{"formula": "amorphous InGaZnO4 cooled from the melt at 270 K/ps", "case": "O atom (neighbours Ga at 1.83 Å (which has 4 O), Zn at 2.07 Å (4 O), In at 2.19 Å (5 O), In at 2.40 Å (6 O)), quenched sample #2, defects: none, rearranged to lower energy, broadening: 1 eV, energy calibration: measured ZnO peak", "xc": "LAK with a full core hole on r2SCAN geometries", "remark": "not checked against measurements; a learned potential made the glass", "peak cross-section of the O K-edge absorption (1st of 2 peaks) [Mb]": 1.07, "peak cross-section of the O K-edge absorption (2nd of 2 peaks) [Mb]": 0.85}